Calculated properties

- PtCoFe6 (R-3m), neutral iron-on-platinum antisite (Fe_Pt), 32-atom cell: GGA-PBEsol density of states within about 0.4 eV of the Fermi level 0.754 states/eV per atom, spin polarisation near the Fermi level -20.10 %, net spin moment of the cell 73.44 μB, largest spin moment on one atom 2.737 μB
- Cu2GaBi (P-6m2), antimony at the bismuth position (Sb_Bi), 1 in 8: GGA-PBEsol (remark: doubtful) density of states within about 0.4 eV of the Fermi level 0.304 states/eV per atom
- C49 TiSi2 (Cmcm), Ga substituting for Si (12-fold site), 5% Ga: DFT-LDA density of states within about 0.4 eV of the Fermi level 0.274 states/eV per atom
- GeSi7 (R3), antimony at the germanium position (Sb_Ge), 1 in 4: GFN1-xTB (tight binding) density of states within about 0.4 eV of the Fermi level 0.237 states/eV per atom
- ZnSiPAs (R3m): revPBE+D3(BJ) density of states within about 0.4 eV of the Fermi level 0.072 states/eV per atom
- NbW2SnS8 (P-6m2), neutral sulfur vacancy (V_S) (site 4 of 4), 36-atom cell: GFN1-xTB (tight binding) (remark: doubtful: it relaxed to a cell whose proportions differ from the given one's by over 8%) density of states within about 0.4 eV of the Fermi level 0.311 states/eV per atom
- Ni3Te4 (C2/m): GGA-PBE density of states within about 0.4 eV of the Fermi level 0.587 states/eV per atom
- LiSb (P4/mmm): r2SCAN meta-GGA (remark: doubtful) density of states within about 0.4 eV of the Fermi level 0.323 states/eV per atom
- Ge3C2S2 (P3), antimony at the sulfur position (Sb_S) (3-fold site), 1 in 8: MS2 density of states within about 0.4 eV of the Fermi level 0.104 states/eV per atom
- fcc Ir (Fm-3m), Pd substituting for Ir, 1 in 27: r2SCAN meta-GGA density of states within about 0.4 eV of the Fermi level 0.903 states/eV per atom
- MoMnCo2P2 (Pmn21): r2SCAN meta-GGA density of states within about 0.4 eV of the Fermi level 0.492 states/eV per atom, spin polarisation near the Fermi level -2.04 %, largest spin moment on one atom 3.241 μB
- Si2CGe (P3m1), phosphorus at the silicon position (P_Si) (3-fold site), 1 in 18: DFT-LDA density of states within about 0.4 eV of the Fermi level 0.167 states/eV per atom
- TaMoSe4 (P-6m2), vanadium at the molybdenum position, under -0.75% of biaxial strain in the (0001) plane, 1 in 4: rev-vdW-DF2 (remark: doubtful) density of states within about 0.4 eV of the Fermi level 0.518 states/eV per atom
- TaNBr (P3m1): GGA-PBE density of states within about 0.4 eV of the Fermi level 0.425 states/eV per atom
- Sr2RuSnO6 (I4/m), N substituting for O (4-fold site), 16.7% N: TPSS (remark: not the ground state) density of states within about 0.4 eV of the Fermi level 0.203 states/eV per atom, spin polarisation near the Fermi level 9.29 %, net spin moment of the cell 2.973 μB, largest spin moment on one atom 1.711 μB
- C15 LaNi2, zinc at the nickel position (Zn_Ni), 1 in 16: GGA-PBE density of states within about 0.4 eV of the Fermi level 0.735 states/eV per atom
- Ga4AlBi5 (Cm), Si substituting for Ga (site 1 of 2), 1 in 12: AM05 density of states within about 0.4 eV of the Fermi level 0.121 states/eV per atom
- Ca5Si3 (Fmmm): GGA-PBE (remark: doubtful) density of states within about 0.4 eV of the Fermi level 0.419 states/eV per atom
- TaSiAs (P4/nmm), under +1% of biaxial strain in the (001) plane: GGA-PBE density of states within about 0.4 eV of the Fermi level 0.247 states/eV per atom
- Ba2TaSnO6 (P4/mmm): DFT-LDA density of states within about 0.4 eV of the Fermi level 0.155 states/eV per atom
- cuprostibite (dicopper antimonide): r2SCAN meta-GGA density of states within about 0.4 eV of the Fermi level 0.265 states/eV per atom
- LaAl6 (P4/nbm): AM05 density of states within about 0.4 eV of the Fermi level 0.280 states/eV per atom
- Mo2SeTe3 (Pm), Bi substituting for Te (site 3 of 6), 8.33% Bi: rev-vdW-DF2 density of states within about 0.4 eV of the Fermi level 0.408 states/eV per atom
- VPt2Si3 (Pmc2_1): r2SCAN meta-GGA density of states within about 0.4 eV of the Fermi level 0.289 states/eV per atom
- HfTaC2 (P4/mmm): rev-vdW-DF2 density of states within about 0.4 eV of the Fermi level 0.261 states/eV per atom
- Sr2Cu2SiGe (Pmm2), neutral Ge vacancy, 24-atom cell: revPBE+D3(BJ) density of states within about 0.4 eV of the Fermi level 0.460 states/eV per atom
- VPd3Ni2Si3 (Amm2): GGA-PBE density of states within about 0.4 eV of the Fermi level 0.681 states/eV per atom, spin polarisation near the Fermi level -4.92 %, largest spin moment on one atom 0.843 μB
- CoNiO2 (R-3m): GGA-PBE density of states within about 0.4 eV of the Fermi level 0.639 states/eV per atom, spin polarisation near the Fermi level -86.90 %, largest spin moment on one atom 2.378 μB
- TiCoNiAl (P4mm), tungsten at the titanium position (W_Ti), 25% W: optB88-vdW density of states within about 0.4 eV of the Fermi level 0.811 states/eV per atom
- MgAu2PbSn2 (R3m): GGA-PBEsol density of states within about 0.4 eV of the Fermi level 0.403 states/eV per atom, shear modulus (Hill average) 19.52 GPa, Young's modulus (Hill average) 53.55 GPa, elastic constant C11 98.83 GPa, elastic constant C12 58.11 GPa, elastic constant C13 58.63 GPa
- rock-salt ZrN (Fm-3m), neutral Zr vacancy, 32-atom cell: DFT-LDA density of states within about 0.4 eV of the Fermi level 0.324 states/eV per atom
- LuThAl6 (P-6m2): optB88-vdW density of states within about 0.4 eV of the Fermi level 0.342 states/eV per atom